## Ta₃W₄Ti [Pmm2]
r2SCAN results
λep: 0.839
conduction-electron mean free path at 300 K: 1.784 nm

## YMgAl₄ [F4̄3m]
r2SCAN results
remark: doubtful: two programs disagree under PBEsol
λep: 0.874

## scandium monogermanide [Pnma]
PBEsol results
λep: 0.226
conduction-electron mean free path at 300 K: 8.834 nm

## C54 TiSi2 [Fddd], +2% biaxial strain in the (010) plane
r2SCAN results
λep: 0.321
conduction-electron mean free path at 300 K: 10.63 nm

## WNb [Fd3̄m], cell parameters taken from TaNb
PBEsol results
λep: 0.330
conduction-electron mean free path at 300 K: 10.96 nm

## CsCl-type RhGa
r2SCAN results
λep: 0.264
conduction-electron mean free path at 300 K: 14.28 nm

## TaWMo₂C₄ [Pmm2]
r2SCAN results
λep: 0.340
conduction-electron mean free path at 300 K: 7.843 nm

## MoGe [Cmcm]
PBEsol results
λep: 0.368
conduction-electron mean free path at 300 K: 5.586 nm

## Ta₂WGe₂Si₄ [C222]
PBEsol results
λep: 0.219
conduction-electron mean free path at 300 K: 12.88 nm

## PtCuAl [Ama2]
r2SCAN results
λep: 0.393
conduction-electron mean free path at 300 K: 10.10 nm

## TaTiC₂ [Pmmn]
PBEsol results
λep: 0.480
conduction-electron mean free path at 300 K: 7.168 nm

## SrAl₂GaGe [Imm2]
r2SCAN results
λep: 0.481
conduction-electron mean free path at 300 K: 7.627 nm

## Zr₂TaMo₃ [P2/m]
r2SCAN results
λep: 1.048
conduction-electron mean free path at 300 K: 2.970 nm

## ZrWMoN₂ [Cc]
r2SCAN results
λep: 0.442
conduction-electron mean free path at 300 K: 3.934 nm

## Ta₂HfW₃ [Cmmm], cell parameters taken from Ta₂NbW₃
PBEsol results
λep: 0.841
conduction-electron mean free path at 300 K: 6.246 nm

## L12 Cu₃Al
PBEsol results
λep: 0.265
conduction-electron mean free path at 300 K: 18.65 nm